Computed values

r2SCAN + Landauer transport gives interstitial C at the asymmetric 53° grain boundary (12 -10 -2 3)/(-4 -6 10 13) in hcp Ru (site no. 2 of 123 in order of increasing energy from a machine-learning potential, 0.77 solutes per nm²) (remark: this method missed its lab check on pure metals' clean boundaries) a specific resistance added to the clean boundary's of -0.009 fΩ m², a specific resistance of 0.778 fΩ m², a mean electron reflection probability (incident from the (12 -10 -2 3) grain) of 51.6 %, a mean electron reflection probability (incident from the (-4 -6 10 13) grain) of 58.9 % and a Landauer conductance per area of 0.7099 ×10¹⁵ S/m².